A neutral phosphorus vacancy defect (VP) (next to 1 Al, 1 Ga and 2 In) in AlGaInP3 [Cm, #8] (+1.6% biaxial epitaxial strain on (100) (ordered-phase indexing), 36-atom simulation cell, elemental phases as reference) was studied in DFT (PBEsol), where its defect formation energy equals 3.0 eV.
Within RPBE, a neutral cadmium self-interstitial (Cd(i)) in Sn2Cd2SSe3 [R3m, #160] (32-atom host supercell, chemical potentials taken from the elemental phases) (remark: doubtful: it includes the strain energy of another functional's geometry) is found to have a defect formation energy of 3.9 eV.
Neutral titanium on the germanium site (TiGe) in ordered TiSi0.5Ge0.5 [C2/m, #12] (32-atom host supercell, chemical potentials taken from the elemental phases) was studied in PET-OMAD-S (machine-learned potential), where its defect formation energy equals 0.3 eV.
A neutral hydrogen interstitial defect (H(i)) in ordered Hf0.25Zr0.75O2 [I-42m, #121] (24-atom host supercell, chemical potentials taken from the elemental phases) was studied in DFT (PBE), where its defect formation energy equals 2.7 eV.
A neutral potassium vacancy defect (VK) in MgKAs [P4/nmm, #129] (24-atom host supercell, chemical potentials taken from the elemental phases) was studied in PET-OMat-S (machine-learned potential), where its defect formation energy equals 1.3 eV.
Neutral cadmium on the gold site (CdAu) in CdAuLi2 [Fm-3m, #225] (32-atom host supercell, chemical potentials taken from the elemental phases) was studied in DFT (PBEsol), where its defect formation energy equals 0.8 eV.
Within WC, a neutral copper vacancy defect (VCu) in CdCuBe4 [F-43m, #216] (24-atom host supercell, chemical potentials taken from the elemental phases) (remark: doubtful: it includes the strain energy of another functional's geometry) is found to have a defect formation energy of 1.6 eV.
Within rev-vdW-DF2, a neutral niobium vacancy defect (VNb) in 2H-NbS2 (supercell of 24 atoms, under niobium-rich conditions) is found to have a defect formation energy of 5.7 eV.
Within DFT (PBE), a neutral scandium vacancy defect (VSc) in ordered Sc0.5Al0.5N [P4/mmm, #123] (32-atom host supercell, chemical potentials taken from the elemental phases) (remark: doubtful: it includes the strain energy of another functional's geometry) is found to have a defect formation energy of 8.5 eV.
Within DFT (PBE), a neutral germanium self-interstitial (Ge(i)) in ordered Si0.5Ge0.5 [P1, #1] (supercell of 48 atoms, under germanium-rich conditions) (remark: doubtful) is found to have a defect formation energy of 3.4 eV.
Within PET-OMAD-S (machine-learned potential), a neutral Ge-on-Si antisite (site 2 of 3) in GeSi7 [R3] (32-atom cell, Ge-rich) is found to have a defect formation energy of 0.2 eV.
Within DFT (PBE), a neutral As vacancy (next to 1 B) in AlBAs2 [R3m] (28-atom cell, from the pure elements) (remark: doubtful: it includes the strain energy of another functional's geometry) is found to have a defect formation energy of 0.7 eV.
Within r2SCAN meta-GGA, a neutral S vacancy (site 2 of 4) in KInP2S7 [C2] (33-atom cell, from the pure elements) (remark: doubtful: it includes the strain energy of another functional's geometry) is found to have a defect formation energy of 1.3 eV.
Within MACE-MPA-0 (machine-learned potential), a neutral H interstitial in tetragonal YOCl [P4/nmm] (24-atom cell, from the pure elements) is found to have a defect formation energy of 1.2 eV.
Within DFT (PBE), neutral chlorine on the carbon site (ClC) in HfBaCCl [R3m, #160] (28-atom host supercell, chemical potentials taken from the elemental phases) is found to have a defect formation energy of 0.1 eV.
Within DFT-LDA, neutral nickel on the manganese site (NiMn) in Ti2NiMnO6 [R3, #146] (40-atom host supercell, chemical potentials taken from the elemental phases) (remark: doubtful: it includes the strain energy of another functional's geometry) is found to have a defect formation energy of 1.8 eV.
Neutral tellurium on the platinum site (TePt) in PtSeTe [P3m1, #156] (27-atom host supercell, chemical potentials taken from the elemental phases) was studied in PET-OMat-S (machine-learned potential), where its defect formation energy equals 1.8 eV.
Neutral palladium on the platinum site (PdPt) in PtPdSTe [Pmm2, #25] (32-atom host supercell, chemical potentials taken from the elemental phases) was studied in DFT (PBEsol), where its defect formation energy equals 0.0 eV.
A neutral nitrogen vacancy defect (VN) (site 6 of 8) in ordered Ge1.5Si1.5N4 [Pm, #6] (28-atom host supercell, chemical potentials taken from the elemental phases) was studied in PET-OMat-S (machine-learned potential), where its defect formation energy equals 2.8 eV.
A neutral oxygen self-interstitial (O(i)) in wurtzite BeO (supercell of 36 atoms, under beryllium-rich conditions) was studied in DFT-LDA (remark: doubtful: it includes the strain energy of another functional's geometry), where its defect formation energy equals 9.3 eV.
Within DFT-LDA, a neutral Cu vacancy in sulvanite-type Cu3TaSe4 [P-43m] (32-atom cell, from the pure elements) (remark: doubtful: it includes the strain energy of another functional's geometry) is found to have a defect formation energy of 1.2 eV.
Within MACE-MPA-0 (machine-learned potential), a neutral Cu interstitial in rock-salt PbTe [Fm-3m] (32-atom cell, Te-rich) is found to have a defect formation energy of 0.5 eV.
A neutral phosphorus self-interstitial (P(i)) in Ga3PAs2 [Imm2, #44] (30-atom host supercell, chemical potentials taken from the elemental phases) was studied in PET-OMat-S (machine-learned potential), where its defect formation energy equals 2.8 eV.
A neutral copper self-interstitial (Cu(i)) in Cu4RbS3 [P4/mmm, #123] (32-atom host supercell, chemical potentials taken from the elemental phases) was studied in DFT (PBEsol), where its defect formation energy equals 0.7 eV.